Simulation summary

r2SCAN+rVV10 with HSE06 band edges run on cubic ScPt(110) on top of Ruddlesden-Popper Ca3Ti2O7(100) (remark: this method failed a lab check: a barrier's change between two metals on one substrate) finished: Schottky barrier to the conduction band = 0.250 eV, Schottky barrier to the valence band = 3.78 eV
r2SCAN+rVV10 run on Pnma PrScO3(100) on I-42d CuInS2(110) finished: work of separation (WoS) = 1.11 J/m², closest atomic contact across the interface = 2.19 angstrom, interfacial dipole = -0.865 eV